Calculations on a Cl atom (bonded to Al, and to Ti of the surface; one of 2 alike) of intact adsorbed AlMeCl2 on bare TiN(100) (coverage 0.86 per nm²) with r2SCAN on r2SCAN+rVV10 geometries yield a Bader charge of Cl (ground state) of -0.81 e, a Bader charge of Cl (with the core hole, counting its charge) of -0.09 e and an adsorbate's gain of Bader electrons with the core hole (which overstates the charge transfer) of 0.32.